First-principles data

Within transition-state theory on r²SCAN+rVV10, tris(acetylacetonato)ruthenium adsorbed on a full inhibitor layer of acetic acid (bound by AcOH + OH* → C2H3O2* + H2O; 0.7 per nm²) on methylated amorphous SiO₂ as a model for SiOCH, with 2.8 Si–CH₃ nm⁻² and 1.4 OH nm⁻² (1.45 nm² supercell) (remark: not checked against measurements; crowded by its periodic images; one patch of a glass that a learned potential made; the slab may have a lower form; with estimated vibrations) is found to have an Arrhenius activation energy of molecular desorption at 250 °C of 0.91 eV, a log10(ν_des / s⁻¹) for desorption of the intact molecule at 250 °C of 19.3, a log10 of the rate coefficient for molecular desorption in s⁻¹ at 150 °C of 8.4, a log10 of the rate coefficient for molecular desorption in s⁻¹ at 250 °C of 10.5 and a log10 of the rate coefficient for molecular desorption in s⁻¹ at 350 °C of 11.9.